Simulation summary

Compound & Symmetry & Case & Method & Remark & Result \\
\hline
4H-CSi & P63mc & interstitial B atom, net magnetization 0 μB (q = +1), 1 μB (q = 0), metastable geometry for q = +1 & r2SCAN & one charge is never the lowest (negative U); such barriers missed their lab check, and real ones can be far lower & classical capture barrier from the configuration-coordinate curves (electron capture at charge +1) 0.36 eV; Marcus capture barrier (electron capture at charge +1) 0.13 eV; classical capture barrier from the configuration-coordinate curves (hole capture at charge 0) 0.58 eV; Marcus capture barrier (hole capture at charge 0) 0.77 eV \\
monoclinic HfO2 & P21/c & interstitial Mo, net spin 1 μB at charge -3 and 0 μB at charge -4 & HSE06 & one charge is never the lowest (negative U); such barriers missed their lab check, and real ones can be far lower & classical capture barrier from the configuration-coordinate curves (electron capture at charge -3) 0.23 eV; Marcus capture barrier (electron capture at charge -3) 0.18 eV \\
GaInO4Zn & P2/m & vacancy on the O sublattice complexed with Sn at the Ga position, ordered cations, at the O site with nearest neighbours 2 Ga + 2 Zn (d_avg = 1.99 Å), spin moment 1 μB in the +2 charge state and 0 μB in the +1 charge state & HISS & one charge is never the lowest (negative U); the pair isn't bound at some charges; such barriers missed their lab check, and real ones can be far lower & classical capture barrier from the configuration-coordinate curves (electron capture at charge +2) 0.36 eV; Marcus capture barrier (electron capture at charge +2) 0.32 eV; classical capture barrier from the configuration-coordinate curves (hole capture at charge +1) 0.06 eV; Marcus capture barrier (hole capture at charge +1) 0.04 eV \\
GaN & - & Si at the N position, overall spin moment 0 μB when the defect charge is +3, 1 μB when it is +2 & r2SCAN & it has rearranged away from the named sites; one charge is never the lowest (negative U); the same atoms are lower as another defect; from an extrapolated curve; such barriers missed their lab check, and real ones can be far lower & classical capture barrier from the configuration-coordinate curves (electron capture at charge +3) 0.38 eV \\
Si & - & interstitial Cl atom complexed with a substitutional Sb impurity, overall spin moment 0 μB when the defect charge is +2, 1 μB when it is +1 & DD-r2SCAN & one charge is never the lowest (negative U); the pair isn't bound at some charges; from an extrapolated curve; such barriers missed their lab check, and real ones can be far lower & classical capture barrier from the configuration-coordinate curves (hole capture at charge +1) 0.08 eV \\
bixbyite In2O3 & Ia-3 & Li at the In position, In site with 6 O ligands, mean bond length 2.19 Å, net spin moment 1 μB when the charge is -1 and 0 μB when it is -2 & DD-r2SCAN & one charge is never the lowest (negative U); the host also self-traps holes; from an extrapolated curve; such barriers missed their lab check, and real ones can be far lower & classical capture barrier from the configuration-coordinate curves (hole capture at charge -2) 0.24 eV \\
beta-Si3N4 & P63/m & Si on N's site next to a vacancy of N, on the N site with 3 Si neighbours at a mean 1.73 Å and the N site with 3 Si neighbours at a mean 1.74 Å, net spin 0 μB at charge 0 and 1 μB at charge -1, in a metastable form at charge -1 & HISS & one charge is never the lowest (negative U); such barriers missed their lab check, and real ones can be far lower & classical capture barrier from the configuration-coordinate curves (electron capture at charge 0) 0.89 eV; Marcus capture barrier (electron capture at charge 0) 0.70 eV \\
ordered Hf0.5Zr0.5O2 & Pc & vacancy on the Zr sublattice, net magnetization 1 μB (q = -3), 0 μB (q = -4), metastable geometry for q = -4 & r2SCAN & one charge is never the lowest (negative U); such barriers missed their lab check, and real ones can be far lower & classical capture barrier from the configuration-coordinate curves (electron capture at charge -3) 0.56 eV; Marcus capture barrier (electron capture at charge -3) 1.03 eV \\
AlN & - & Ru at the Al position, overall spin moment 0 μB when the defect charge is +1, 1 μB when it is 0 & r2SCAN & from an extrapolated curve; such barriers missed their lab check, and real ones can be far lower & classical capture barrier from the configuration-coordinate curves (electron capture at charge +1) 1.24 eV \\
beta-Ga2O3 & C2/m & Mg on Ga's site, on the Ga site with 6 O neighbours at a mean 2.00 Å, net spin 2 μB at charge +1 and 1 μB at charge 0, in a metastable form at charge 0 & DD-r2SCAN & the carrier changes its orbital on the way; the host also self-traps holes; from an extrapolated curve; such barriers missed their lab check, and real ones can be far lower & classical capture barrier from the configuration-coordinate curves (hole capture at charge 0) 0.00 eV; Marcus capture barrier (hole capture at charge 0) 0.00 eV \\
α-Al2O3 & R-3c & vacancy on the O sublattice, overall spin moment 0 μB when the defect charge is +2, 1 μB when it is +1 & HSE06 & such barriers missed their lab check, and real ones can be far lower & classical capture barrier from the configuration-coordinate curves (electron capture at charge +2) 1.73 eV; Marcus capture barrier (electron capture at charge +2) 1.52 eV; classical capture barrier from the configuration-coordinate curves (hole capture at charge +1) 0.66 eV; Marcus capture barrier (hole capture at charge +1) 0.59 eV \\
monoclinic O2Zr & P21/c & Co at the Zr position, overall spin moment 5 μB when the defect charge is 0, 4 μB when it is -1 & HSE06 & the host also self-traps holes; from an extrapolated curve; such barriers missed their lab check, and real ones can be far lower & classical capture barrier from the configuration-coordinate curves (hole capture at charge -1) 0.01 eV; Marcus capture barrier (hole capture at charge -1) 0.02 eV \\
quartz (O2Si) & P3221 & Se at the O position, overall spin moment 1 μB when the defect charge is +1, 0 μB when it is 0 & r2SCAN & such barriers missed their lab check, and real ones can be far lower & classical capture barrier from the configuration-coordinate curves (hole capture at charge 0) 0.05 eV; Marcus capture barrier (hole capture at charge 0) 0.03 eV \\
zinc-blende Si0.5Ge0.5 & F-43m & vacancy on the Ge sublattice complexed with B at the Si position, atomically ordered alloy, net magnetization 0 μB/cell (q = -1), 1 μB/cell (q = -2) & HISS & the same atoms are lower as another defect; the spin is unsure; a lower electronic state was found; the pair isn't bound at some charges; such barriers missed their lab check, and real ones can be far lower & classical capture barrier from the configuration-coordinate curves (electron capture at charge -1) 0.00 eV; Marcus capture barrier (electron capture at charge -1) 0.00 eV \\
OZn & - & interstitial H atom complexed with a vacancy on the O sublattice, net magnetization 0 μB (q = +3), 1 μB (q = +2), metastable geometry for q = +3 & HSE06 & one charge is never the lowest (negative U); the pair isn't bound at some charges; one vibration describes it poorly; from an extrapolated curve; such barriers missed their lab check, and real ones can be far lower & classical capture barrier from the configuration-coordinate curves (electron capture at charge +3) 0.00 eV; Marcus capture barrier (electron capture at charge +3) 0.00 eV; Marcus capture barrier (hole capture at charge +2) 0.00 eV \\
CuAu-I ordered In0.5Ga0.5As & P-4m2 & Ir at the Ga position, overall spin moment 1 μB when the defect charge is +1, 2 μB when it is 0 & r2SCAN & the spin is unsure; one charge would lose its carrier to a band; from an extrapolated curve; such barriers missed their lab check, and real ones can be far lower & classical capture barrier from the configuration-coordinate curves (hole capture at charge 0) 0.10 eV \\